Calculated properties

Compound & System & Functional & Remark & log10(k1/s⁻¹), forward step, T = 200 °C & log10(k1/s⁻¹), forward step, T = 300 °C & log10(k1/s⁻¹), forward step, T = 400 °C \\
\hline
RuOF₄(ads) → RuF₄(ads) + O(ads) on Ru(0001) at an O precoverage of 9.8 nm⁻² & 1.02 nm² cell & harmonic transition-state theory on rev-vdW-DF2 & this method missed its lab check on clean surfaces' barriers; the layer rearranges into a higher form than its reference, and a lower one may exist; may be too fast, as any rise to the separated fragments isn't counted & 7.9 & 8.7 & 9.3 \\